DD-r2SCANH with spin-orbit coupling predicts that K2Sb4S7 in C2/c has a computed band gap of 2.38 eV.

PBEsol gives LuPdSn in P-62m, hexagonal a volume of 20.3 Å³ per atom.

HSE06 predicts that wurtzite beryllium monoxide has a lattice thermal conductivity in its best direction at 300 K by the Boltzmann equation in HSE06 of 390.34 W/(m K) and a rise in the lattice thermal conductivity in HSE06 at 300 K with one isotope of each element of 1.86 %.

Boltzmann equation in r2SCAN+U, with V's mass set to 180 gives Ca2VO3 in P-3m1, trigonal (temperature: 300, mass of: V, mass: 180.0) a mean width of the phonons, as a share of their frequency, at 300 K by the Boltzmann equation in r2SCAN+U, with one element's mass changed of 1.10 %, a share of the lattice thermal conductivity that is tunnelling between modes at 300 K by the Boltzmann equation in r2SCAN+U, with one element's mass changed of 1.00 %, a share of the heat-carrying phonons' scattering that is by four-phonon collisions at 300 K by the Boltzmann equation in r2SCAN+U, with one element's mass changed of 7.0 % and a free path beyond which half of the heat is carried at 300 K by the Boltzmann equation in r2SCAN+U, with one element's mass changed of 52.1 nm.

r2SCANh gives InIrO4 in P21/c, monoclinic a computed band gap of 0.57 eV.

r2SCAN+rVV10 predicts that PtIn6Ge2O9 in Fm-3m, cubic has a bulk modulus of 145 GPa.

PBEsol predicts that Mn3CoSi in P213 (remark: the magnetic order is undecided) has a largest atomic moment of 2.17 μB, a magnetisation of 0.27 T, a size of the spin polarisation at Fermi level of 4 % and a lead of parallel spins over the best other order of -34 meV per magnetic atom.

r²SCAN predicts that Sc3In5 in Cmmm has a formation energy of -0.47 eV per atom.

HSE06+D3 gives BiSbTeSe2 in R3m, rhombohedral a formation energy of -0.31 eV per atom.

r2SCAN+rVV10 gives PbSb2Te4 in R-3m, rhombohedral a density of 6.83 g/cm³, an energy above competing phases of 7 meV/atom and a cohesive energy of 2.87 eV/atom.

PBEsol against the same mixture relaxed again predicts that Sc4Bi3Se in Cmmm, orthorhombic (compare: mixture) has an energy in PBEsol above the mixture of its competing phases of 39 meV per atom.

r²SCAN gives the (041) surface of YGe3 in Cmcm a work function of 4.30 eV.